Calculated properties

Q: What does r²SCAN and r²SCAN+rVV10 give for trigonal In$_{2}$HfF$_{6}$ (P-3m1) (remark: has imaginary modes)?
A: The maximum polar-mode LO frequency ω$_{LO}$ is 601 cm-1.

Task: estimate the r2SCAN result for trigonal BaInAlF$_{6}$ (P3m1).
Answer: maximum polar-mode LO frequency ω$_{LO}$ 648 cm-1

Task: estimate the r2SCAN result for orthorhombic SrY$_{2}$O$_{4}$ (Cmcm).
Answer: maximum polar-mode LO frequency ω$_{LO}$ 615 cm-1

Q: What does r²SCAN and r²SCAN+rVV10 give for C4H4CuN3O3 (Pnma)?
A: The maximum polar-mode LO frequency ω$_{LO}$ is 3225 cm-1.